First-principles data

formula, theory, Mo-O distance to the leaving ligand in the reactant [Å], total Wiberg-Mayer bond order to the leaving ligand, relaxed force constant of the bond that breaks [N/m], Bader charge on the leaving ligand in the reactant [e], electronic dissociation energy to unrelaxed fragments [kJ/mol]
the gas-phase reaction MoO → Mo + O, PBE0-D3(BJ), 1.682, 2.11, 762, -0.84, 489
gas-phase reaction MoCl5(OiPr) → MoCl5 + OiPr, PBE0-D3(BJ), 1.789, 1.19, 455, -0.23, 320